compound, symmetry, system, functional, remark, result
W7MoTe16, P-6m2, temperature: 300, Boltzmann equation in r2SCAN+rVV10, relaxed again to a c axis 6% shorter than its try's, "isotropic average of the lattice thermal conductivity tensor at 300 K (Boltzmann transport, r2SCAN meta-GGA) 16.52 W/m-K; minimum principal component of κph(300 K) from the BTE at the r²SCAN level 2.48 W/m-K; lattice thermal conductivity anisotropy ratio κ_max/κ_min at 300 K (BTE, r2SCAN) 9.49; ⟨Γ/ω⟩ (phonon BTE, r2SCAN, 300 K) 0.34 %"
AgZn4Pd2AuO8, "Pmmm, #47", temperature: 300, Boltzmann equation in r2SCAN, -, "isotropic average of the lattice thermal conductivity tensor at 300 K (Boltzmann transport, r2SCAN meta-GGA) 11.94 W/m-K; lowest directional κL at 300 K (r2SCAN) 6.41 W/m-K; r2SCAN anisotropy ratio (max/min) of the lattice thermal conductivity κL at 300 K 3.3; mean relative phonon linewidth at 300 K (r2SCAN) 1.1 %; off-diagonal fraction κOD/κL at 300 K (BTE, r2SCAN) 2.05 %"
ThMgSbN, "P4/nmm, #129", temperature: 300, Boltzmann equation in r2SCAN, -, "isotropic average of the lattice thermal conductivity tensor at 300 K (Boltzmann transport, r2SCAN meta-GGA) 7.24 W/m-K; lowest directional κL at 300 K (r2SCAN) 2.80 W/m-K; r2SCAN anisotropy ratio (max/min) of the lattice thermal conductivity κL at 300 K 3.4; mean relative phonon linewidth at 300 K (r2SCAN) 1.3 %; off-diagonal fraction κOD/κL at 300 K (BTE, r2SCAN) 1.81 %"
CsAlSb4, "Pnma, #62", temperature: 300, Boltzmann equation in r2SCAN+rVV10, -, "isotropic average of the lattice thermal conductivity tensor at 300 K (Boltzmann transport, r2SCAN meta-GGA) 1.59 W/m-K; minimum principal component of κph(300 K) from the BTE at the r²SCAN level 0.74 W/m-K; lattice thermal conductivity anisotropy ratio κ_max/κ_min at 300 K (BTE, r2SCAN) 4.39; ⟨Γ/ω⟩ (phonon BTE, r2SCAN, 300 K) 0.97 %; off-diagonal fraction κOD/κL at 300 K (BTE, r2SCAN) 4.61 %"
Ge2As3P, Cm, temperature: 300, Boltzmann equation in r2SCAN+rVV10, relaxed again to a c axis 10% shorter than its try's, "isotropic average of the lattice thermal conductivity tensor at 300 K (Boltzmann transport, r2SCAN meta-GGA) 12.90 W/m-K; minimum principal component of κph(300 K) from the BTE at the r²SCAN level 3.67 W/m-K; lattice thermal conductivity anisotropy ratio κ_max/κ_min at 300 K (BTE, r2SCAN) 4.96; ⟨Γ/ω⟩ (phonon BTE, r2SCAN, 300 K) 0.55 %; off-diagonal fraction κOD/κL at 300 K (BTE, r2SCAN) 0.19 %"
Ca9Mg2Si2Te7, "I4/mmm, #139", temperature: 300, Boltzmann equation in r2SCAN, -, "isotropic average of the lattice thermal conductivity tensor at 300 K (Boltzmann transport, r2SCAN meta-GGA) 3.67 W/m-K; mean relative phonon linewidth at 300 K (r2SCAN) 2.0 %; off-diagonal fraction κOD/κL at 300 K (BTE, r2SCAN) 5.88 %"
LiSi6C6, P3m1, temperature: 300, Boltzmann equation in r2SCAN, -, "isotropic average of the lattice thermal conductivity tensor at 300 K (Boltzmann transport, r2SCAN meta-GGA) 82.57 W/m-K; mean relative phonon linewidth at 300 K (r2SCAN) 0.3 %; off-diagonal fraction κOD/κL at 300 K (BTE, r2SCAN) 0.41 %"
Rb2GaAlSn4, Cc, temperature: 300, Boltzmann equation in r2SCAN, -, "isotropic average of the lattice thermal conductivity tensor at 300 K (Boltzmann transport, r2SCAN meta-GGA) 0.53 W/m-K; minimum principal component of κph(300 K) from the BTE at the r²SCAN level 0.38 W/m-K; lattice thermal conductivity anisotropy ratio κ_max/κ_min at 300 K (BTE, r2SCAN) 1.65; ⟨Γ/ω⟩ (phonon BTE, r2SCAN, 300 K) 4.35 %; off-diagonal fraction κOD/κL at 300 K (BTE, r2SCAN) 28.15 %"
Cs4Cd2GeSiTe8, "Pca2_1, #29", temperature: 300, Boltzmann equation in r2SCAN+rVV10, -, "isotropic average of the lattice thermal conductivity tensor at 300 K (Boltzmann transport, r2SCAN meta-GGA) 0.23 W/m-K; average frequency-normalised phonon broadening at 300 K from r2SCAN including dispersion interactions 5.9 %; off-diagonal share of the phonon thermal conductivity at 300 K (r2SCAN including dispersion interactions) 64 %"